Calculated properties

Formula, Symmetry, Case, Functional, Remark, ΔE_sub [eV]
K2AuBr4, P4/mmm, "Ca substituting for K, 1 in 8", DFT-r2SCAN, -, -1.60
Nb3In, Pm-3n, "Pd substituting for In, 1 in 8", SevenNet-0 (machine-learned potential), -, -0.65
alpha-Zn₃P₂, P4₂/nmc, "Ti_Zn defect (site 1 of 3), 1 in every 24 substituted", DFT-HSE06, doubtful: it includes the strain energy of another functional's geometry, 0.24
CsRbTe, P4/nmm, "Sb_Te defect, 1 in every 8 substituted", TM, doubtful: it includes the strain energy of another functional's geometry, 2.63